GGA-PBEsol run on bulk diffusion of S in Rh (remark: the same calculation in r2SCAN missed its lab check) finished: energy barrier for migration of the pair formed by S on a Rh site and a Rh vacancy = 1.11 eV, migration barrier of the S interstitial or interstitialcy = 1.97 eV